Computed values

H-covered Ge(001)-2×1, reaction SiH2(g) + H* → SiH3* (insertion in a surface bond) at a surface Ge atom, 2.56 nm² cell | r2SCAN+rVV10 | length of the newly formed Si-Ge bond in the product 2.37 Å | length of the newly formed Si-H bond in the product 1.48 Å